Simulation summary

formula, case, functional, remark, result
amorphous InGaZnO4 of low density (5.53 g/cm³), "O atom (bonded to 2 Ga and 1 Zn; 3.41 Å from the defect) at interstitial H (charge -1; as a hydroxyl; nearest metals Zn at 2.3 Å, In at 2.5 Å, In at 2.6 Å, In at 3.0 Å and Ga at 3.5 Å)", LAK on r²SCAN geometries, "such values missed their lab check; a learned potential made the glass; metals trap two of the electrons, and in HSE06 such forms are almost never as stable as charge +1; includes a lasting rearrangement of the glass", nuclear quadrupole coupling constant C_Q of ¹⁷O 4.79 MHz
amorphous ternary oxide containing indium and gallium in a mole ratio of 1 to 5, "O atom (bonded to 2 In and 2 Ga; 3.90 Å from the defect) at interstitial H (charge +1; as a hydroxyl; nearest metals In at 2.4 Å, Ga at 2.5 Å, In at 2.6 Å, Ga at 3.0 Å and Ga at 3.4 Å)", LAK on r²SCAN geometries, such values missed their lab check; a learned potential made the glass, nuclear quadrupole coupling constant C_Q of ¹⁷O 2.61 MHz
a-In–Ga–Zn–O with cation ratio In:Ga:Zn = 3:2:1, "O atom (bonded to 2 In and 1 Ga at 1.96 to 2.09 Å), quenched, defect-free, sample ID 1", LAK on r²SCAN geometries, such values missed their lab check; a learned potential made the glass, nuclear quadrupole coupling constant C_Q of ¹⁷O 4.53 MHz
a-In–Ga–Zn–O with cation ratio In:Ga:Zn = 2:3:1, "O atom (bonded to 1 In, 2 Ga and 1 Zn at 1.86 to 2.49 Å), quenched, defect-free, sample ID 1", DFT (r2SCAN), such values missed their lab check; a learned potential made the glass, nuclear quadrupole coupling constant C_Q of ¹⁷O 3.12 MHz; EFG asymmetry parameter η 0.87
amorphous ternary oxide containing gallium and zinc in a mole ratio of 1 to 5, "O atom (bonded to 4 Zn; 3.24 Å from the defect) at interstitial H (charge -1; as a hydroxyl; nearest metals Zn at 2.5 Å, Zn at 2.5 Å, Zn at 2.6 Å, Zn at 2.6 Å and Zn at 3.1 Å)", HSE06 on r²SCAN geometries, "such values missed their lab check; a learned potential made the glass; metals trap two of the electrons, and in HSE06 such forms are almost never as stable as charge +1; includes a lasting rearrangement of the glass", nuclear quadrupole coupling constant C_Q of ¹⁷O 1.67 MHz
amorphous In-Ga oxide (In:Ga = 1:1), "O atom (bonded to 3 Ga at 1.82 to 2.05 Å), defect-free, quenched sample 3", r²SCAN with semicore states, such values missed their lab check; a learned potential made the glass, nuclear quadrupole coupling constant C_Q of ¹⁷O 4.58 MHz
a-In–Ga–Zn–O with cation ratio In:Ga:Zn = 4:2:3, "O atom (bonded to 3 In and 1 Zn at 2.01 to 2.24 Å), quenched, defect-free, sample ID 5", HSE06 on r²SCAN geometries, such values missed their lab check; a learned potential made the glass, nuclear quadrupole coupling constant C_Q of ¹⁷O 2.06 MHz
amorphous In-Ga-Zn oxide (In:Ga:Zn = 1:1:4), "O atom (bonded to 4 Zn; 3.63 Å from the defect) at an O vacancy holding two H (charge 0; as two H on metals; the missing O was bonded to 4 Zn; nearest metals Zn at 1.9 Å, Zn at 2.0 Å, Zn at 2.1 Å, Zn at 2.1 Å and Zn at 3.7 Å)", DFT (r2SCAN), such values missed their lab check; a learned potential made the glass; includes a lasting rearrangement of the glass, nuclear quadrupole coupling constant C_Q of ¹⁷O 0.61 MHz; EFG asymmetry parameter η 0.75
amorphous Ga2O3, "O atom (neighbours Ga at 1.83 Å (which has 4 O), Ga at 1.85 Å (4 O), Ga at 2.12 Å (5 O); 3.38 Å from the defect) at an O vacancy holding one H (charge -1; as H on metal; the missing O was bonded to 3 Ga; nearest metals Ga at 1.8 Å, Ga at 1.9 Å, Ga at 2.4 Å, Ga at 3.3 Å and Ga at 3.6 Å)", LAK on r²SCAN geometries, "such values missed their lab check; a learned potential made the glass; metals trap two of the electrons, and in HSE06 such forms are almost never as stable as charge +1", nuclear quadrupole coupling constant C_Q of ¹⁷O 4.56 MHz; EFG asymmetry parameter η 0.49
a-In–Ga–Zn–O with cation ratio In:Ga:Zn = 3:1:2, "O atom (bonded to 3 Ga; 2.70 Å from the defect) at an O vacancy holding one H (charge -1; as H on metal; the missing O was bonded to 2 In and 1 Ga; nearest metals Ga at 1.8 Å, In at 2.2 Å, In at 2.4 Å, Ga at 3.4 Å and Zn at 3.5 Å)", HSE06 on r²SCAN geometries, "such values missed their lab check; a learned potential made the glass; it may ionize in a larger cell; metals trap two of the electrons, and in HSE06 such forms are almost never as stable as charge +1", nuclear quadrupole coupling constant C_Q of ¹⁷O 6.00 MHz
amorphous In-Ga-Zn oxide (In:Ga:Zn = 1:2:1), "O atom (bonded to 2 In and 2 Zn; 3.78 Å from the defect) at an O vacancy holding two H (charge +2; as one H on metal and a hydroxyl; the missing O was bonded to 1 In, 2 Ga and 1 Zn; nearest metals Zn at 1.8 Å, In at 2.0 Å, Ga at 2.4 Å, Ga at 2.8 Å and Ga at 3.2 Å)", LAK on r²SCAN geometries, such values missed their lab check; a learned potential made the glass; includes a lasting rearrangement of the glass, nuclear quadrupole coupling constant C_Q of ¹⁷O 1.45 MHz
amorphous In-Zn oxide (In:Zn = 2:1), "O atom (bonded to 3 In; 2.59 Å from the defect) at an O vacancy (charge +2; the missing O was bonded to 3 In; nearest metals In at 2.1 Å, In at 2.6 Å, In at 3.4 Å, In at 3.5 Å and In at 3.5 Å)", HSE06 on r²SCAN geometries, such values missed their lab check; a learned potential made the glass, nuclear quadrupole coupling constant C_Q of ¹⁷O 5.92 MHz